Crystal & Symmetry & Case & Theory & Cell volume per atom [Å3/atom] \\
\hline
SnZnSe2 & P3m1 & at 6 GPa & r2SCAN+D3(BJ) & 23.9 \\